Calculated properties

Compound; Space group; System; Theory; Remark; Work function [eV]
Sc2IrPt; P4/mmm; (110) surface, 6.8 Å film; r2SCAN+SOC; -; 4.0
hexagonal CoMoAs₂ (101̄0); No. 194; film thickness 14.8 Å; r2SCAN; -; 4.9
rhombohedral Hf₂PSe₂; No. 166; nanosheet, 2 ML; r2SCAN; doubtful; 5.2
orthorhombic Pd₃In (100); No. 59; film thickness 6.9 Å; r2SCAN+SOC; -; 4.7
tetragonal CaMgPt₂Al (100); No. 119; film thickness 8.2 Å; r2SCAN; -; 3.7
LuHCl; -; O substituting for H in a sheet, 1 in 8; r2SCAN; doubtful; 3.7
tetragonal RuRhCo (100); No. 107; film thickness 9.2 Å; r2SCAN; doubtful; 4.5
Ru2CuAl3; -; (010) film, about 12 Å thick ({110} on the underlying cubic axes), with Ir for the outermost Ru; HISS; -; 4.8
orthorhombic ScHf₂NiCu₂Al₃ (010); No. 38; film thickness 16.7 Å; r2SCAN+rVV10; -; 3.6
hexagonal Au₂Sb (112̄0); No. 194; film thickness 6.2 Å; PBEsol; -; 4.7
orthorhombic Ti₂AgAl₃ (010); No. 65; film thickness 12.4 Å; HSE06; -; 4.2
Ti₂Al₃; -; thin (100)-oriented layer, ~8 Å thick ({110} of the parent cubic lattice), outermost Al replaced by Si; r2SCAN; -; 3.9
SrMg6La5; -; (001) film, about 8 Å thick ({110} on the underlying cubic axes); PBEsol; -; 3.4
hexagonal La₂PdAgGe₂ (112̄0); No. 187; film thickness 8.8 Å; HSE06; -; 3.9
GeSbTe3; -; As substituting for Ge in a sheet, 25% As; PBEsol; doubtful; 4.8
V10Mo; C2/m; (001) surface, 16.8 Å film; HSE06; -; 3.9